LiY2SbO6 (P2_1/c, #14) | r2SCAN | signed distance to the hull of all other phases (positive above) 27 meV/atom
Hf2Zn2N (P-1, #2) | r2SCAN | signed distance to the hull of all other phases (positive above) 156 meV/atom | electronic density of states at the Fermi level N(E_F) 0.27 per eV per atom